First-principles data

## aqueous-phase deprotonation step [Ta(C6H4O2)(OH)3(H2O)] → [TaO(C6H4O2)(OH)2(H2O)]⁻ + H⁺, ligand, in any protonation state: catecholate
PBE0-D3(BJ)/SMD//B3LYP-D4 with 12 explicit outer waters results
remark: the same calculation in ωB97M-V/SMD missed its lab check; the method's mean absolute error on like measurements is 2.2 log units
pKa value at 25 °C: 4.4

## acid dissociation equilibrium [Y(NH3)(H2O)7]³⁺ ⇌ [Y(NH3)(OH)(H2O)6]²⁺ + H⁺ in water
r2SCAN-D4/SMD//B3LYP-D4 with 12 explicit outer waters results
remark: the same calculation in ωB97M-V/SMD missed its lab check; the method's mean absolute error on like measurements is 2.6 log units
pKa value at 25 °C: 3.8

## aqueous-phase conversion of [NbOF(OH)3(H2O)]⁻ to [NbOF(OH)4]²⁻ with release of H⁺
ωB97M-V/SMD//B3LYP-D4 with 12 explicit outer waters plus a DLPNO-CCSD(T) correction found without them results
remark: the same calculation in ωB97M-V/SMD missed its lab check; the method's mean absolute error on like measurements is 1.9 log units
pKa value at 25 °C: 8.4

## ionization of [Sc(HO2)(H2O)5]²⁺ in water to H⁺ and the conjugate base [Sc(HO2)(OH)(H2O)4]⁺, ligand, in any protonation state: peroxide
PBE0-D3(BJ)/SMD//B3LYP-D4 with no outer waters and a literature proton hydration energy results
remark: the same calculation in ωB97M-V/SMD missed its lab check; the method's mean absolute error on like measurements is 4.1 log units
pKa value at 25 °C: 5.4

## the aqueous equilibrium [B(OH)3] + H2O ⇌ [B(OH)4]⁻ + H⁺
ωB97M-V/C-PCM//B3LYP-D4 with no outer waters and a literature proton hydration energy results
remark: the same calculation in ωB97M-V/SMD missed its lab check
pKa value at 25 °C: 15.4

## ionization equilibrium [Ni(OH)(H2O)5]⁺ ⇌ H⁺ + [Ni(OH)2(H2O)4] in aqueous media
r2SCAN-D4/SMD//B3LYP-D4 with no outer waters and a literature proton hydration energy results
remark: the same calculation in ωB97M-V/SMD missed its lab check; the method's mean absolute error on like measurements is 4.0 log units
pKa value at 25 °C: 14.3

## ionization of [Ga(C2H7O7P2)(H2O)4]²⁺ in water to H⁺ and the conjugate base [Ga(C2H6O7P2)(H2O)4]⁺, ligand, in any protonation state: 1-hydroxyethane-1,1-diphosphonate
ωB97M-V/SMD//B3LYP-D4 with no outer waters and a literature proton hydration energy results
remark: this method missed its lab check; the method's mean absolute error on like measurements is 4.1 log units
pKa value at 25 °C: -7.8
standard reaction free energy ΔG° at 25 °C: -44.8 kJ mol⁻¹

## the aqueous equilibrium [CrO2Cl(OH)] ⇌ [CrO3Cl]⁻ + H⁺
ωB97M-V/C-PCM//B3LYP-D4 with no outer waters and a literature proton hydration energy results
remark: the same calculation in ωB97M-V/SMD missed its lab check
pKa value at 25 °C: -10.3

## aqueous-phase conversion of [MoOF4(OH)]⁻ to [MoO2F4]²⁻ with release of H⁺
LC-ωPBE-D3(BJ)/SMD//B3LYP-D4 with no outer waters and a literature proton hydration energy results
remark: the same calculation in ωB97M-V/SMD missed its lab check; the method's mean absolute error on like measurements is 4.1 log units
pKa value at 25 °C: 0.1

## aqueous-phase dissociation according to [Cu(H2O)4]⁺ ⇄ H⁺ + [Cu(OH)(H2O)] + 2 H2O
r2SCAN-D4/SMD//B3LYP-D4 with no outer waters and a literature proton hydration energy results
remark: the same calculation in ωB97M-V/SMD missed its lab check; the method's mean absolute error on like measurements is 4.0 log units
pKa value at 25 °C: 5.3

## aqueous-phase conversion of [NbOCl(OH)3(H2O)]⁻ to [NbOCl(OH)4]²⁻ with release of H⁺
r2SCAN-D4/SMD//B3LYP-D4 with 12 explicit outer waters results
remark: the same calculation in ωB97M-V/SMD missed its lab check; the method's mean absolute error on like measurements is 2.6 log units; a species often fell apart among outer waters
pKa value at 25 °C: 7.0

## the aqueous equilibrium C3H7NO2 ⇌ C3H6NO2⁻ + H⁺, ligand, in any protonation state: L-alaninate
ωB97M-V/C-PCM//B3LYP-D4 with no outer waters and a literature proton hydration energy results
remark: the same calculation in ωB97M-V/SMD missed its lab check
pKa value at 25 °C: 9.8

## aqueous-phase conversion of [Cu(C2O4)(H2O)]⁻ to [Cu(C2O4)(OH)]²⁻ with release of H⁺, ligand, in any protonation state: oxalate
ωB97M-V/SMD//B3LYP-D4 with 12 explicit outer waters results
remark: this method missed its lab check; the method's mean absolute error on like measurements is 1.6 log units
pKa value at 25 °C: 10.6
standard reaction free energy ΔG° at 25 °C: 60.6 kJ mol⁻¹

## acid dissociation [Ru(C2H7O7P2)(H2O)5]²⁺ ⇌ [Ru(C2H6O7P2)(H2O)4]⁺ + H2O + H⁺ in water, ligand, in any protonation state: 1-hydroxyethane-1,1-diphosphonate
PBE0-D3(BJ)/SMD//B3LYP-D4 with 12 explicit outer waters results
remark: the same calculation in ωB97M-V/SMD missed its lab check; the method's mean absolute error on like measurements is 2.2 log units
pKa value at 25 °C: -2.4

## ionization equilibrium [Ru(HO2)2(H2O)4]⁺ ⇌ H⁺ + [Ru(HO2)2(OH)(H2O)3] in aqueous media, ligand, in any protonation state: peroxide
LC-ωPBE-D3(BJ)/SMD//B3LYP-D4 with no outer waters and a literature proton hydration energy results
remark: the same calculation in ωB97M-V/SMD missed its lab check; the method's mean absolute error on like measurements is 4.1 log units
pKa value at 25 °C: 9.5

## aqueous ionization of [GaCl2(H2O)4]⁺ to [GaCl2(OH)(H2O)2] and H⁺ accompanied by H2O loss
PBE0-D3(BJ)/SMD//B3LYP-D4 with 12 explicit outer waters results
remark: the same calculation in ωB97M-V/SMD missed its lab check; the method's mean absolute error on like measurements is 2.2 log units
pKa value at 25 °C: -0.7